Computed values

Within r2SCAN+rVV10, the 180° domain wall parallel to (31-40) in GaN (wurtzite, P6_3mc) (kinked IDB*, kink spacing 3½ cells, migrating by kink motion, -2% biaxial strain perpendicular to the polar axis) is found to have a mean Ga bond length in the bulk-like region of a domain of 1.924 Å, an average bond length of Ga at the domain wall of 1.916 Å and an average bond distance around Ga in the transition state of domain-wall migration of 1.914 Å.

Within scalar-relativistic Hartree-Fock, an isolated pair of neutral Li and V atoms (lowest electronic state found, head-on collision, by centre-of-mass energy) (remark: not checked against measurements) is found to have a classical turning point at 1 eV of 2.093 Å, a classical turning point at 3 eV of 1.636 Å, a classical turning point at 10 eV of 1.195 Å, a classical turning point at 30 eV of 0.907 Å, a classical turning point at 100 eV of 0.630 Å and a classical turning point at 300 eV of 0.4195 Å.

Within r2SCAN meta-GGA, interstitial silicon in diamond (C) (neutral defect with 2 unpaired electrons) is found to have a distance between Si and its nearest C neighbour of 1.68 Å, a bond-stretching force constant k between Si and its nearest C neighbor of 29.2 eV/Å², an interatomic distance r(Si–C) to the 2nd through 3rd closest C atoms of 1.72 Å, a radial force constant kr between Si and each of the 2nd to 3rd closest neighbouring C atoms of 28.8 eV/Å², a d(Si–C) for the 4th nearest C atom of 1.73 Å and a k_stretch(Si–C) for the 4th nearest C of 26.6 eV/Å².

the reaction Pt(CH3)2(Cp)* → Pt(CH3)2* + (Cp)* on Si-terminated PtSi(011) (axes b < a < c) was studied in r2SCAN+rVV10//rev-vdW-DF2 (remark: the same calculation in rev-vdW-DF2 missed its lab check; the barrier may be far too high, as the path may not begin at the reactant's lowest pose), where its intrinsic activation energy of the surface step, from the adsorbed reactant equals 0.35 eV.

Within LAK on r2SCAN geometries, a Zn atom (neighbours O at 1.86, 1.96 and 2.13 Å; nearest metal Zn at 2.51 Å; 2.03 Å from the defect) with the most spin in its sphere at an O vacancy (charge +1; the missing O was bonded to 1 Ga and 3 Zn; nearest metals Zn at 2.0 Å, Zn at 2.1 Å, Zn at 2.3 Å, Zn at 3.0 Å and Ga at 3.0 Å) in non-crystalline Ga-Zn oxide of metal composition Ga:Zn = 1:2 (remark: a learned potential made the glass; this form is never the stable one in HSE06) is found to have an atomic s spin population ρs in the PAW sphere of 0.065 electrons, an on-site p spin magnetisation within the PAW radius of 0.066 electrons and an on-site d spin population (PAW sphere) of -0.002 electrons.

the gas-phase dissociative electron attachment e⁻ + Mo(C4H6)(CO)3 → Mo(C4H6)(CO)2⁻ + CO (ligand: butadiene) was studied in ωB97M-V//ωB97X-D3(BJ) (remark: not checked against measurements), where its thermochemical threshold at 0 K equals 0.40 eV.

Within r2SCAN meta-GGA, an O atom (neighbours In at 2.07 Å (which has 4 O), In at 2.13 Å (4 O), In at 2.26 Å (5 O), In at 2.29 Å (5 O); 3.95 Å from the defect) at an O vacancy (charge +2; the missing O was bonded to 4 In; nearest metals In at 2.2 Å, In at 2.3 Å, In at 2.3 Å, In at 2.7 Å and In at 3.6 Å) in a-In2O3 (remark: such values missed their lab check; a learned potential made the glass; includes a lasting rearrangement of the glass) is found to have an electric quadrupole coupling constant C_Q of the O-17 nucleus of 2.31 MHz and an EFG tensor asymmetry of 0.82.

The band of the C-C stretch of CH bonded to two C and Hf (mixed with the skeletal bend at Hf bonded to five C, N and two O; the lower in wavenumber of 2 such; one mode per cell) at the reacting site after the step O-H* + O-Hf(C5H5)(NMe2)2* → (O)2Hf(C5H5)(NMe2)* + HNMe2 (earlier: HfCp(NMe2)3 binds at O-H and loses NMe2 as HNMe2) on amorphous SiO2 with 4.1 OH per nm² (1.5 nm² cell) was studied in r2SCAN+rVV10 (remark: such values missed their lab check in r2SCAN+rVV10; one small patch, and a learned potential made the glass; the product may have lower forms), where its vibrational frequency in the harmonic approximation equals 1148 1/cm and its harmonic frequency with H replaced by D equals 1089 1/cm.